Simulation summary

Cs3Ag3Sb2 (R-3m, No. 166) was studied in r2SCAN+rVV10, where its average Bader charge of Cs equals 0.72 e, its average Bader charge of Ag equals -0.23 e and its average Bader charge of Sb equals -0.74 e.